Relaxed structures from a DFT study of C on B's site next to C on N's site in BN (P63/mmc); at the measured lattice

They can include metastable forms, forms that only their symmetry keeps from distorting, and reference structures, such as a clean host or a free molecule. Many lattices were held, and may come from another functional. Learned potentials proposed many of the starting structures, and made any amorphous part.

A supercell with the defect (83 B, 2 C and 83 N atoms, charge -1, net moment 1 μB), relaxed in HSE06:
168
Lattice="-8.764 6.5056 -6.661 -8.764 6.5056 6.661 8.764 6.5056 -6.661" pbc="T T T"
C -0.062 11.602 -11.658
C -1.274 12.305 -11.659
N -1.282 13.719 -11.658
B 0.001 11.559 -8.363
B -6.259 9.39 -8.326
B -3.754 9.392 -8.334
B -1.25 9.392 -8.338
B 1.25 9.392 -8.337
B 3.754 9.392 -8.332
N -5.007 10.114 -8.331
N -2.503 10.114 -8.336
N 0 10.112 -8.33
N 2.504 10.114 -8.333
B -5.007 11.56 -8.333
B -2.501 11.56 -8.345
N -6.26 12.282 -8.329
N -3.756 12.283 -8.335
N -1.252 12.283 -8.34
B -6.261 13.729 -8.325
B -3.756 13.728 -8.334
B -1.252 13.725 -8.344
N -5.009 14.451 -8.326
N -2.505 14.45 -8.335
B -5.01 15.897 -8.323
N -6.26 16.619 -8.32
N -6.256 5.068 -4.998
N -3.757 5.065 -4.999
N -1.257 5.065 -4.998
N 1.245 5.065 -4.996
N 3.749 5.066 -4.995
N 6.261 5.095 -4.996
B -7.526 5.802 -4.997
B -5.018 5.786 -4.999
B -2.511 5.788 -4.999
B -0.006 5.788 -4.997
B 2.499 5.788 -4.996
B 5.005 5.792 -4.995
N -5.011 7.239 -4.999
N -2.51 7.235 -4.998
N -0.008 7.234 -4.997
N 2.492 7.234 -4.996
N 4.989 7.239 -4.997
N -7.506 7.262 -4.998
B -8.78 7.94 -4.997
B -6.268 7.968 -4.999
B -3.766 7.957 -4.999
B -1.261 7.957 -4.997
B 1.244 7.957 -4.996
B 3.747 7.957 -4.996
B 6.252 7.952 -4.997
N -8.783 9.397 -4.997
N -6.264 9.416 -4.999
N -3.762 9.406 -4.998
N -1.259 9.404 -4.996
N 1.243 9.403 -4.996
N 3.744 9.404 -4.996
B -10.027 10.126 -4.997
B -7.527 10.122 -4.998
B -5.015 10.131 -4.999
B -2.512 10.126 -4.997
B -0.008 10.126 -4.995
B 2.496 10.127 -4.995
N -10.028 11.571 -4.997
N -7.523 11.569 -4.999
N -5.013 11.575 -4.999
N -2.51 11.572 -4.997
N -0.008 11.571 -4.995
B -8.775 12.297 -4.998
B -6.27 12.294 -4.999
B -3.762 12.296 -4.998
B -1.259 12.294 -4.996
N -8.774 13.735 -4.997
N -6.265 13.736 -4.999
N -3.76 13.74 -4.998
N -1.258 13.739 -4.996
B -10.034 14.459 -4.996
B -7.519 14.468 -4.997
B -5.015 14.464 -4.999
B -2.51 14.463 -4.997
N -10.042 15.883 -4.996
N -7.516 15.899 -4.996
N -5.012 15.907 -4.999
B -8.787 16.631 -4.996
B -6.274 16.635 -4.997
B -2.505 2.884 -1.662
B 0 2.883 -1.659
N -3.756 3.608 -1.667
N -1.252 3.607 -1.664
N 1.252 3.607 -1.665
B -6.262 5.055 -1.676
B -3.757 5.054 -1.669
B -1.252 5.053 -1.665
B 1.252 5.053 -1.665
N -7.511 5.778 -1.669
N -5.007 5.777 -1.669
N -2.504 5.776 -1.667
N 0 5.775 -1.666
B -7.512 7.22 -1.677
B -5.007 7.223 -1.669
B -2.503 7.223 -1.663
B 0 7.222 -1.662
N -8.764 7.944 -1.676
N -6.259 7.945 -1.667
N -3.755 7.945 -1.663
N -1.252 7.944 -1.664
N 1.252 7.945 -1.662
B -11.269 9.39 -1.671
B -8.764 9.388 -1.674
B -6.259 9.39 -1.667
B -3.754 9.392 -1.658
B -1.25 9.392 -1.653
B 1.25 9.392 -1.654
N -12.52 10.113 -1.665
N -10.016 10.112 -1.669
N -7.512 10.113 -1.668
N -5.007 10.114 -1.662
N -2.503 10.114 -1.655
N 0 10.112 -1.66
B -15.026 11.56 -1.655
B -12.521 11.559 -1.664
B -10.016 11.558 -1.669
B -7.512 11.558 -1.668
B -5.007 11.56 -1.661
N -13.771 12.283 -1.663
N -11.268 12.281 -1.666
N -8.764 12.281 -1.666
N -6.26 12.282 -1.665
N -3.756 12.283 -1.658
N -1.252 12.283 -1.651
B -13.771 13.728 -1.664
B -11.267 13.728 -1.669
B -8.764 13.728 -1.67
B -6.261 13.729 -1.669
B -3.756 13.728 -1.66
N -10.016 14.45 -1.667
N -15.023 14.451 -1.665
N -12.519 14.451 -1.668
N -7.512 14.45 -1.669
N -5.009 14.451 -1.667
N -2.504 14.45 -1.658
B -2.501 11.56 -1.647
B 0.001 11.559 -1.628
B -1.251 13.725 -1.648
N -2.513 2.896 1.664
B -3.764 3.617 1.665
N -6.269 5.067 1.666
N -3.768 5.063 1.665
B -7.521 5.789 1.667
B -5.017 5.79 1.666
B -2.517 5.787 1.665
N -7.521 7.235 1.667
N -5.018 7.238 1.666
N -2.523 7.226 1.665
B -8.771 7.956 1.666
B -6.269 7.958 1.667
B -3.763 7.966 1.666
N -11.272 9.402 1.663
N -8.771 9.402 1.665
N -6.27 9.403 1.666
N -3.765 9.415 1.667
B -12.529 10.125 1.662
B -10.023 10.125 1.664
B -7.519 10.125 1.666
B -5.015 10.127 1.667
B -2.5 10.142 1.666
N -7.511 5.778 5.001
B -7.511 7.22 5.006
N -8.764 7.944 5.005
